Q: What does DFT (r2SCAN) give for the (101̄1) facet of Zr₂Al₄C₅ in R3̄m, rhombohedral (top layer C, then Zr and Al)?
A: The C surface-atom displacement along the outward normal, referenced to the slab center is -0.27 Å.

Task: estimate the DFT (r2SCAN) result for the (001) facet of NaGe₆As₆ in C2/m, monoclinic (top layer half a layer of Na, then As).
Answer: Na surface-atom displacement along the outward normal, referenced to the slab center -0.40 Å

Task: estimate the DFT (r2SCAN) result for the (101) facet of CaFe₂As₂ in I4/mmm, tetragonal (top layer As, then Fe).
Answer: As surface-atom displacement along the outward normal, referenced to the slab center 0.07 Å

Q: What does DFT (r2SCAN) give for the (101̄1) facet of HfMn₂ in P6₃/mmc, hexagonal (top layer half a layer of Mn, then 2 Mn)?
A: The Mn surface-atom displacement along the outward normal, referenced to the slab center is -0.14 Å.

Task: estimate the DFT (r2SCAN) result for the (100) surface of La3Ni2O7 in Cmcm (ending in O over La).
Answer: O surface-atom displacement along the outward normal, referenced to the slab center -0.05 Å

Task: estimate the DFT (r2SCAN) result for the (110) surface of Zr5Ga in Cmmm (ending in half a plane of Zr over Zr and Zr).
Answer: Zr surface-atom displacement along the outward normal, referenced to the slab center -0.25 Å

Q: What does DFT (r2SCAN) give for the (0001) facet of η-Ti₃N₂ in R3̄m, rhombohedral (top layer Ti, then N)?
A: The Ti surface-atom displacement along the outward normal, referenced to the slab center is -0.06 Å.

Task: estimate the DFT (r2SCAN) result for the (010) surface of InSb(P2O7)2 in Pna21 (ending in O over O and PO).
Answer: O surface-atom displacement along the outward normal, referenced to the slab center 0.12 Å